Formula, Symmetry, System, Theory, Remark, Result
Ti2SiN, #166, -, PBEsol, -, density of states N(E) averaged over approximately E_F ± 0.4 eV 0.699 states/eV per atom
Ag2AuMg3, #164, "neutral Ag vacancy (site 1 of 3), supercell of 36 atoms", PBEsol, doubtful, density of states N(E) averaged over approximately E_F ± 0.4 eV 0.275 states/eV per atom
Ni5PdSe8, #119, "neutral Se vacancy (next to 4 Ni), supercell of 28 atoms", HSE06, -, density of states N(E) averaged over approximately E_F ± 0.4 eV 0.344 states/eV per atom
Pt7Sc3Si4, #2, "Zr on the Sc site (16-fold site), 1 out of 6", PBEsol, -, density of states N(E) averaged over approximately E_F ± 0.4 eV 0.498 states/eV per atom
ZnTi2N MAX phase, -, "Pd on the Zn site, 1 out of 8", PBEsol, -, density of states N(E) averaged over approximately E_F ± 0.4 eV 0.587 states/eV per atom
Ca2Pt4ZnSn3, P-4m2, "neutral Pt interstitial, 30-atom cell", r²SCAN, -, density of states N(E) averaged over approximately E_F ± 0.4 eV 0.444 states/eV per atom
Ge2Si3C5, Imm2, "neutral Si vacancy (site 1 of 3), 50-atom cell", PBEsol, -, density of states N(E) averaged over approximately E_F ± 0.4 eV 0.172 states/eV per atom
D022 Pt3V, #139, "Zr on the Pt site (site 2 of 2), 1 out of 27", AM05, -, density of states N(E) averaged over approximately E_F ± 0.4 eV 0.930 states/eV per atom; degree of spin polarisation around E_F 22.18 %; total spin moment per cell 5.375 μ_B; largest on-site spin moment 0.768 μ_B
AgPt2Mg4, #166, "Cd on the Ag site, 1 out of 4", r²SCAN, -, density of states N(E) averaged over approximately E_F ± 0.4 eV 0.329 states/eV per atom
Ti2WC2Si, #156, "Zr on the Ti site (site 3 of 4), 1 out of 16", r²SCAN, "doubtful: the cells may differ in a second way, such as a distortion that only some of them made, so their differences needn't come from the stated change", density of states N(E) averaged over approximately E_F ± 0.4 eV 0.362 states/eV per atom
Cu4Sc3Y, #123, "Ti on the Sc site (site 1 of 3), 1 out of 12", LDA, -, density of states N(E) averaged over approximately E_F ± 0.4 eV 0.909 states/eV per atom
K8Na3Tl13, R-3m, "neutral K vacancy (16-fold site), 24-atom cell", PBEsol, "doubtful: the average over energy may be far from the value at the Fermi level itself, and can even change the other way", density of states N(E) averaged over approximately E_F ± 0.4 eV 0.508 states/eV per atom
ScCu4Al, F-43m, "Zn substituting for Al, 1 in 4", HSE03, -, density of states N(E) averaged over approximately E_F ± 0.4 eV 0.276 states/eV per atom
Ru4Ca3Ge4, #217, "Ga on the Ge site, 1 out of 12", PBEsol, -, density of states N(E) averaged over approximately E_F ± 0.4 eV 0.551 states/eV per atom
Zn2SrGeSi, #107, "neutral Sr vacancy, supercell of 25 atoms", HSE06, -, density of states N(E) averaged over approximately E_F ± 0.4 eV 0.172 states/eV per atom
TiSi2, #153, "Zn on the Si site, 1 out of 18", r²SCAN, -, density of states N(E) averaged over approximately E_F ± 0.4 eV 0.461 states/eV per atom
FeTiK2O6, #99, "Nb on the Ti site, 1 out of 4", PBEsol, -, density of states N(E) averaged over approximately E_F ± 0.4 eV 0.272 states/eV per atom; total spin moment per cell 11.23 μ_B; largest on-site spin moment 1.928 μ_B
TiNb5Ni9, Cm, -, r²SCAN, -, density of states N(E) averaged over approximately E_F ± 0.4 eV 0.929 states/eV per atom; energy relative to the composition-weighted average of Ti2Ni3 and Nb2Ni3 in their C2/m forms 0.934 meV/atom
Sc2C, #164, "Ag on the Sc site, 1 out of 18", rev-vdW-DF2, -, density of states N(E) averaged over approximately E_F ± 0.4 eV 0.751 states/eV per atom
Sc2La3Ge3, #193, "Hf on the Sc site, 1 out of 8", MS-B86bl, -, density of states N(E) averaged over approximately E_F ± 0.4 eV 1.013 states/eV per atom
AlPt3Ca2Si4, #21, "Ir on the Pt site (4-fold site), 1 out of 9", HSE06, -, density of states N(E) averaged over approximately E_F ± 0.4 eV 0.309 states/eV per atom
RuTaHf2, #123, "Zr on the Hf site, 1 out of 16", r²SCAN, -, density of states N(E) averaged over approximately E_F ± 0.4 eV 0.806 states/eV per atom
YFe2Ga2C, P4/mmm, -, HSE06, -, density of states N(E) averaged over approximately E_F ± 0.4 eV 0.255 states/eV per atom
ZnMg7, #187, "neutral antisite Mg on the Zn sublattice, supercell of 48 atoms", MS2, doubtful, density of states N(E) averaged over approximately E_F ± 0.4 eV 0.321 states/eV per atom
InZnTi4N2, #187, "neutral antisite Ti on the In sublattice, supercell of 32 atoms", v2-sregTM, -, density of states N(E) averaged over approximately E_F ± 0.4 eV 0.597 states/eV per atom
Li2WF6, P-31m, -, PBEsol, "doubtful: the average over energy may be far from the value at the Fermi level itself, and can even change the other way", density of states N(E) averaged over approximately E_F ± 0.4 eV 0.904 states/eV per atom
Zn4PdCa2Si3, #115, "Sr on the Ca site, 1 out of 8", optPBE-vdW, -, density of states N(E) averaged over approximately E_F ± 0.4 eV 0.328 states/eV per atom
WSiGe, #38, -, LAK, -, density of states N(E) averaged over approximately E_F ± 0.4 eV 0.320 states/eV per atom
hexagonal WC, #187, -, v2-sregTM, -, density of states N(E) averaged over approximately E_F ± 0.4 eV 0.151 states/eV per atom
Pt17NiNb9, #44, -, r2SCAN+SOC, -, density of states N(E) averaged over approximately E_F ± 0.4 eV 0.561 states/eV per atom
Fe4TiMg, #216, "Ag on the Mg site, 1 out of 4", r²SCAN, doubtful, density of states N(E) averaged over approximately E_F ± 0.4 eV 0.699 states/eV per atom; degree of spin polarisation around E_F -50.73 %; total spin moment per cell 31.73 μ_B; largest on-site spin moment 2.606 μ_B
In2Cu9Zr, #166, "neutral Cu vacancy (site 2 of 3), supercell of 36 atoms", WC, -, density of states N(E) averaged over approximately E_F ± 0.4 eV 0.472 states/eV per atom